bare Al(111) surface, ordered monolayer of the thiol C2H6S (R-SH → RS* + ½ H2, R = ethyl), 3.63 molecules per nm², 1 per cell / r2SCAN+rVV10 on rev-vdW-DF2 geometries (remark: this kind of calculation missed its lab check; such changes were mostly too negative; a thicker slab binds a little more weakly) / change in work function on coating: -0.95 eV
hydroxylated α-Al2O3(0001) surface with 15.3 bridging OH groups per nm², ordered monolayer of the aminosilane C15H33NSi (O-H* + R-SiMe2(NMe2) → O-SiMe2R* + HNMe2, R = undec-10-enyl), 3.41 molecules per nm², 2 per cell / rev-vdW-DF2 (remark: this kind of calculation missed its lab check; such changes were mostly too negative) / change in work function on coating (the step in the vacuum level, with no band bending): 0.75 eV
bare Rh(111), ordered monolayer of the amine C10H6F17N (R-NH2 → RNH2*, R = 1H,1H,2H,2H-perfluorodecyl), 2.3 molecules per nm², 1 per cell / rev-vdW-DF2 (remark: this kind of calculation missed its lab check; such changes were mostly too negative) / change in work function on coating: -1.22 eV
bare Au(111) surface, ordered monolayer of the sulfonic acid C6H6O3S (R-SO3H → RSO3* + ½ H2, R = phenyl), 4.58 molecules per nm², 2 per cell / rev-vdW-DF2 (remark: this kind of calculation missed its lab check; such changes were mostly too negative; without the herringbone reconstruction) / change in work function on coating: -1.65 eV